Simulation summary

At the DFT-PBEsol level, a neutral vacancy on the tin sublattice in SnGe$_{6}$Si (R3, no. 146) (32-atom cell, chemical potentials of the pure elements) shows a defect formation energy of 1.5 eV.
According to DFT (LDA), oxygen-site hydrogen in scheelite-type calcium molybdate (1 out of 16) has a cell spin magnetic moment of 1 μ_B and a maximum site-projected spin moment of 0.631 μ_B.
At the DFT-HSE06 level, a neutral vacancy on the bismuth sublattice in CuSnBiSe$_{3}$ (P2$_{1}$/m, no. 11) (24-atom cell, chemical potentials of the pure elements) (remark: doubtful: it includes the strain energy of another functional's geometry) shows a defect formation energy of 1.2 eV.
According to DFT-r2SCAN, Mg$_{3}$Ir$_{2}$RhIn$_{3}$ (P$\bar{6}$2m, no. 189) has a volume per atom of 18 Å³/atom.
At the DFT-PBEsol level, ruthenium-site silver in HfRuCo$_{2}$B (P2/m, no. 10) (1 out of 6) shows an energy of substitution of 2.1 eV.
According to PET-MAD-S 1.6 (machine-learned potential), a (11$\bar{2}$0)-oriented Mg$_{2}$Pd$_{3}$Sb surface (P$\bar{3}$m1, no. 164) (slab thickness = 9.1 Å) has a surface energy per unit area of 0.9 J/m^2.
At the rVV10 level, a free-standing 2D crystal of Mo$_{2}$S$_{3}$Se (Pmc2$_{1}$, no. 26) (N = 2 layers) (remark: doubtful) shows an electron affinity (EA) of 5.0 eV.
At the PET-OMat-S (machine-learned potential) level, CuAg3TiTe4 (I222) shows a v$_{t}$ (polycrystal) of 1.533 km/s and a Θ$_{D}$ (elastic) of 167.5 K.
At the DFT-PBEsol level, a (010)-oriented Mg$_{2}$AgInSe$_{4}$ surface (Cm, no. 8) (slab thickness = 10.6 Å) shows a surface energy per unit area of 0.4 J/m^2.
According to r2SCAN+SOC, a (10$\bar{1}$0)-oriented BaZrPd$_{2}$Sb$_{2}$ surface (P$\bar{3}$m1, no. 164) (slab thickness = 11.8 Å) has a work function Φ of 4.1 eV.
At the DFT-PBEsol level, a thin (11$\bar{2}$0)-oriented layer of Ca$_{2}$SF$_{2}$ (film thickness ~10 Å, plane indexed on the ordered lattice, Pb replacing the outermost Ca atoms) shows an electron affinity (EA) of 2.8 eV.
At the DFT-HSE06 level, copper-site indium in MgMnCu$_{2}$S$_{4}$ (I$\bar{4}$2m, no. 121) (1 out of 8) shows a cell spin magnetic moment of 14 μ_B and a maximum site-projected spin moment of 3.936 μ_B.